Computed values

Q: What does r²SCAN give for SrMn3O4 [P4/mmm] (on the lattice of SrCu3O4)?
A: The mean nearest-neighbour distance is 2.009 Å and the average nearest-neighbor distance at the 4-coordinate Mn site is 1.927 Å.

Q: What does PBEsol give for Tl2LiAgBr2Cl2 [Pmm2] (on the lattice of Cs2LiAgBr2Cl2)?
A: The mean nearest-neighbour distance is 2.752 Å and the average nearest-neighbor distance at the 14-coordinate Tl site is 3.909 Å.

Q: What does PBEsol give for triiron boride (Fe$_{3}$B) [I$\bar{4}$2m] (biaxially strained by -3.6% in the (100) plane, cell otherwise fixed)?
A: The mean nearest-neighbour distance is 2.062 Å, the shortest Fe–X distance (X in the first shell) is 2.050 Å and the longest Fe bond length in the first coordination shell is 2.746 Å.

Task: estimate the r2SCAN+rVV10 result for ZrHfSnS$_{6}$ [P3m1] (in the unit cell of ZrHfSnSe$_{6}$).
Answer: mean nearest-neighbour distance 2.596 Å and average nearest-neighbor distance at the 3-coordinate S site 2.596 Å

Task: estimate the PBEsol result for HfSn$_{3}$S$_{6}$Se$_{2}$ [C2] (in the unit cell of TiSn$_{3}$S$_{6}$Se$_{2}$).
Answer: mean nearest-neighbour distance 2.549 Å and average nearest-neighbor distance at the 6-coordinate Hf site 2.582 Å

Task: estimate the HSE06+D3 result for InSiTe$_{3}$ [P$\bar{3}$1m] (biaxially strained by +1% in the (0001) plane, cell otherwise fixed).
Answer: mean nearest-neighbour distance 2.569 Å, shortest Te–X distance (X in the first shell) 2.509 Å and longest Te bond length in the first coordination shell 2.509 Å

Q: What does r²SCAN give for In$_{2}$Te [Fmm2] ([100], [010] shear strain component = +1.8%)?
A: The mean nearest-neighbour distance is 3.089 Å, the shortest In–X distance (X in the first shell) is 3.089 Å and the longest In bond length in the first coordination shell is 3.218 Å.

Q: What does r²SCAN give for SnTiSe$_{4}$ [P$\bar{4}$2c] (in the unit cell of SnGeSe$_{4}$)?
A: The mean nearest-neighbour distance is 2.425 Å and the average nearest-neighbor distance at the 4-coordinate Ti site is 2.401 Å.